Simulation summary

a-HfO2 with a surface OH coverage of 6.7 per nm², reaction [C4H9O3P]H* + Hf(NEtMe)4 → [C4H9O3P]Hf(NEtMe)3* + HNEtMe (Hf(NEtMe)4 = tetrakis(ethylmethylamido)hafnium) at a full inhibitor layer of butylphosphonic acid (bound by BuPO3H2 + OH* → PC4H10O3* + H2O; 3.3 per nm²), less one molecule per cell,, supercell area 1.19 nm², p_gas = 10 Pa by transition-state theory on r2SCAN+rVV10 (remark: not checked against measurements; an unconfirmed saddle; one patch of a glass that a learned potential made; other bonds change too; with estimated vibrations) => log kb (base 10, backward reaction, s⁻¹) at 250 °C 9.0
gas-phase dissociative ionization e⁻ + MoOCl(OiPr) → MoCl(OiPr) + O⁺ + 2 e⁻ by PBE0-D3(BJ)//ωB97X-D3(BJ) (remark: not checked against measurements) => thermodynamic threshold energy at 0 K 20.35 eV
a-InGaZnO4 (cooling rate 270 K/ps), Ga atom (bonded to 4 O; 3.56 Å from the defect) at an O vacancy holding one H (charge -1; as H on metal; the missing O was bonded to 2 In, 1 Ga and 1 Zn; nearest metals In at 1.9 Å, Ga at 1.9 Å, Zn at 2.0 Å, In at 2.7 Å and Ga at 3.6 Å) by LAK on r2SCAN geometries (remark: such values missed their lab check; a learned potential made the glass; it may ionize in a larger cell; metals trap two of the electrons, and in HSE06 such forms are almost never as stable as charge +1) => ⁷¹Ga quadrupole coupling C_Q (eQV_zz/h) 9.7 MHz
transition state of the gas-phase silylation SiH(N(CH3)2)3 + SiH4 → CH3N(CH3)SiH(SiH3)N(CH3)CH3 + HN(CH3)2, via the spin-singlet route by ωB97X-D3(BJ) => r_H–N (forming bond) 1.06 angstrom, Mayer bond order between the bond-forming H and N atoms 0.77
amorphous In-Zn oxide (In:Zn = 5:1), O atom (bonded to 4 In; 3.93 Å from the defect) at interstitial H (charge -1; as H on metal; nearest metals In at 1.9 Å, In at 2.0 Å, In at 2.7 Å, In at 2.9 Å and In at 3.4 Å) by HSE06 on r2SCAN geometries (remark: such values missed their lab check; a learned potential made the glass; usually not the lowest form at this charge; includes a lasting rearrangement of the glass) => electric quadrupole coupling constant C_Q of the O-17 nucleus -3.51 MHz
surface of amorphous Al2O3, initially clean, with HCl adsorbed at an areal density of 5.4 nm⁻², surface unit cell of 1.11 nm² by r2SCAN+rVV10 (remark: a rebuilt layer, which a real surface needn't reach; one patch of a glass that a learned potential made) => ΔE_vac vs. the unmodified surface (referenced to the potential deep in the slab) 1.35 eV
pristine Rh(111), O atom (bonded to C) of intact adsorbed COS, adsorbed at a surface density of 1.01 × 10¹⁴ per cm² by RPBE ΔSCF on r2SCAN+rVV10 geometries (remark: its lab check passed, but had no case like this; at best metastable, as a reacted form is lower) => O 1s BE (vs. EF, one-point calibration to experiment) 532.50 eV
Se–Nb pair (neutral atoms, isolated), lowest electronic state found, interaction energy divided by the bare nuclear Coulomb repulsion by scalar-relativistic r2SCAN (remark: not checked against measurements) => screening function χ at an internuclear separation of 0.7 Å 0.0230, screening function χ at an internuclear separation of 0.8 Å 0.0162, screening function χ at an internuclear separation of 0.9 Å 0.0116, screening function χ at an internuclear separation of 1 Å 0.00841, screening function χ at an internuclear separation of 1.1 Å 0.00605, screening function χ at an internuclear separation of 1.2 Å 0.00432
amorphous In-Ga-Zn oxide (In:Ga:Zn = 4:2:3), interstitial H (charge 0; as H on metal; nearest metals Zn at 1.7 Å, In at 2.4 Å, Zn at 3.0 Å, In at 3.2 Å and Zn at 3.2 Å) by HSE06 on r2SCAN geometries (remark: not checked against measurements; a learned potential made the glass; the structure isn't a minimum in HSE06; this form is never the stable one in HSE06) => overall ESR hyperfine broadening from In, Ga and H nuclei (standard deviation σ) 21.8 mT, rms EPR linewidth ΔB_rms (whole pattern, In, Ga and H hyperfine structure, top-contributing nucleus left out) 14.0 mT, participation ratio P of the spin distribution (~170-atom cell, whole cell = 1) 0.032
TiN(111) with θ(O) = 1 at the next N sites and θ(H) = 1/3 on top of the O, dicarbonyl(methylcyclopentadienyl)(nitrosyl)molybdenum adsorbed, 0.93 nm² surface unit cell by r2SCAN+rVV10 => minimum O(molecule)–H(surface) distance 1.86 angstrom, net Bader charge of the adsorbed molecule 0.02 e
Ru(0001)-p(2×2)-O (θ = 1/4, hcp sites), O atom (bonded to 3 Ru of the surface; one of 2 alike) of reacted RuO4 (split into O2Ru (on Ru) and 2 × O (on Ru)), adsorbed at a surface density of 0.99 × 10¹⁴ per cm² by r2SCAN ΔSCF on r2SCAN+rVV10 geometries (remark: its lab check passed, but had no case like this; other products may be lower) => O 1s BE (vs. EF, one-point calibration to experiment) 529.97 eV
rock-salt hafnium nitride in Fm-3m, #225, orientation-averaged, single crystal, diffuse surface scattering (p = 0) by RPBE + a Boltzmann size-effect model (remark: not checked against measurements; its bulk resistivity comes from a calculation that missed its lab check; the phonons aren't converged) => square-wire resistivity at 295 K and 5 nm linewidth 27.1 μΩ-cm, square-wire resistivity at 295 K and 10 nm linewidth 20.1 μΩ-cm, square-wire resistivity at 295 K and 20 nm linewidth 16.8 μΩ-cm, square-wire resistivity at 295 K and 50 nm linewidth 15.0 μΩ-cm